DFT results

r²SCAN predicts that titanium-doped Hf0.5Zr0.5O2, orthorhombic, space group Pbcn (No. 60), 12.5% cation-site doping (in-plane lattice fixed to the polar phase's (001) plane at 0% biaxial strain, most stable orientation of this phase, one Hf14Zr14Ti4O64 special quasirandom structure) (remark: not checked against measurements) has a smallest of the three pseudocubic lattice parameters of 5.009 angstrom, a second-longest pseudocubic lattice parameter of 5.266 angstrom and a longest pseudocubic axis of 5.588 angstrom.

r²SCAN gives Ca:Hf0.75Zr0.25O2 in the antipolar Pbca phase, 3.12 cation% Ca, with compensating V_O on 1.56% of O sites (unstressed, disorder represented by a single Hf23Zr8CaO63 quasirandom cell) (remark: not checked against measurements) a smallest of the three pseudocubic lattice parameters of 5.020 angstrom, a second-longest pseudocubic lattice parameter of 5.093 angstrom and a longest pseudocubic axis of 5.247 angstrom.

GGA-PBEsol predicts that Gd:HfO2 in the antipolar Pbca phase, 6.25 cation% Gd, with compensating V_O on 1.56% of O sites (in-plane lattice fixed to the polar phase's (111) plane at +1% biaxial strain, most stable orientation of this phase, one Hf30Gd2O63 special quasirandom structure) (remark: not checked against measurements) has a smallest of the three pseudocubic lattice parameters of 5.067 angstrom, a second-longest pseudocubic lattice parameter of 5.091 angstrom and a longest pseudocubic axis of 5.246 angstrom.

GGA-PBEsol predicts that the polar Pca2₁ phase of ZrO2 with 6.25 cat.% La and 6.25 cat.% Nb (in-plane lattice fixed to the polar phase's (001) plane at -2% biaxial strain, most stable orientation of this phase, one Zr28La2Nb2O64 special quasirandom structure) (remark: not checked against measurements) has a smallest of the three pseudocubic lattice parameters of 4.985 angstrom, a second-longest pseudocubic lattice parameter of 5.172 angstrom and a longest pseudocubic axis of 5.299 angstrom.

HSE predicts that tetragonal (P42/nmc) Hf0.5Zr0.5O2 with Al on 3.12% of the cation sites, Gd on 3.12% of the cation sites and compensating vacancies on 1.56% of the O sites (stress-free, one quasi-random Hf15Zr15AlGdO63 cell) (remark: not checked against measurements; the tetragonal cell is distorted, and is tetragonal only on average) has a smallest of the three pseudocubic lattice parameters of 5.079 angstrom, a second-longest pseudocubic lattice parameter of 5.082 angstrom and a longest pseudocubic axis of 5.197 angstrom.

r²SCAN gives polar orthorhombic Hf0.5Zr0.5O2 (space group 29) with a cation-site Sn fraction of 6.25% (in-plane lattice fixed to the polar phase's (111) plane at -2% biaxial strain, most stable orientation of this phase, one Hf15Zr15Sn2O64 special quasirandom structure) (remark: not checked against measurements) a smallest of the three pseudocubic lattice parameters of 5.020 angstrom, a second-longest pseudocubic lattice parameter of 5.037 angstrom and a longest pseudocubic axis of 5.224 angstrom.

DFT-LDA predicts that Pca2₁ Hf0.5Zr0.5O2 with 3.12% Be on cation sites, compensated by vacancies on 1.56% of O sites (in-plane lattice fixed to the polar phase's (111) plane at 0% biaxial strain, most stable orientation of this phase, one Zr16Hf15BeO63 special quasirandom structure) (remark: not checked against measurements) has a smallest of the three pseudocubic lattice parameters of 5.002 angstrom, a second-longest pseudocubic lattice parameter of 5.026 angstrom and a longest pseudocubic axis of 5.192 angstrom.

r²SCAN+rVV10 gives antipolar orthorhombic (Pbca) ZrO2 with Ga on 12.5% of the cation sites and compensating vacancies on 3.12% of the O sites (clamped to the polar phase's (001) plane at -2% biaxial strain, in its own lowest orientation, one quasi-random Zr28Ga4O62 cell) (remark: not checked against measurements) a smallest of the three pseudocubic lattice parameters of 4.942 angstrom, a second-longest pseudocubic lattice parameter of 5.157 angstrom and a longest pseudocubic axis of 5.211 angstrom.